Computed values

When the reaction Zn-O + H2O → Zn-OH + H-O of one molecule with one Zn-O bond in amorphous-phase ZnSnO3 (at a typical 1.99 Å Zn–O bond (attacked Zn with CN = 4 to O, leaving O bound to 4 Zn, angles 90°, 109° and 113° to the bond), final state) is calculated with r²SCAN+rVV10 (remark: a learned potential made the glass; other bonds change too; the search may have missed a lower form), the interatomic distance from the attacked Zn center to the leaving-group O is 3.09 angstrom, the distance between the attacked Zn and the O of the molecule is 2.11 angstrom, the distance between the O of the molecule and the transferred H is 2.21 angstrom and the interatomic distance between the departing O and the migrating H is 0.98 angstrom.

When the reaction Zn-O + NH3 → Zn-NH2 + H-O of one molecule with one Zn-O bond in amorphous InGaZnO4 (at one 1.95 Å bond picked for a low transition state and for a low product, with the attacked Zn bonded to 4 O, and the leaving O to 2 Zn, 1 Ga and 1 In at angles of 90°, 104° and 157° to the bond, in the product) is calculated with r²SCAN+rVV10 (remark: a learned potential made the glass; other bonds change too; the attacked bond doesn't fully break), the interatomic distance from the attacked Zn center to the leaving-group O is 2.09 angstrom, the distance between the attacked Zn and the N of the molecule is 2.07 angstrom, the distance between the N of the molecule and the transferred H is 3.82 angstrom and the interatomic distance between the departing O and the migrating H is 1.03 angstrom.